Calculated properties

ScSb3Te6 (space group R-3m, No. 166) | Meep, on r2SCAN+rVV10 with the gap of HSE06 | wire-grid extinction ratio at 193 nm: 9.6 dB | wire-grid transmittance at 193 nm: 22 %
MgGaAlS4 (space group I-4) | r2SCAN+rVV10 | magnetic moment: 0.00 μB per atom
CaGe2O3 (space group Pnma) | HSE06, on the structure from r2SCAN+rVV10 | electronic permittivity in HSE06: 4.36
MnFeCo2 (space group Fm-3m, No. 225) | r2SCAN, for the best-conducting or the mean polarisation (remark: above a zero of ε1 at 0.51 eV that is too damped to count) | energy of the lowest plasmon for the best-conducting or the mean polarisation: 7.36 eV
ZnSnAsP (001) (space group I2_12_12_1, No. 24) | r²SCAN | surface energy: 0.74 J/m²
CoPtAl (space group Cmcm, No. 63) | r2SCAN, with independent particles | film's extinction coefficient k at 365 nm: 2.40 | film's refractive index n at 365 nm: 2.01
Y3AlO (space group Pm-3m) | r²SCAN | formation energy: -1.49 eV per atom
AgIn2AsTe2 (space group Cc, No. 9) | HSE | theoretical least direct gap: 0.69 eV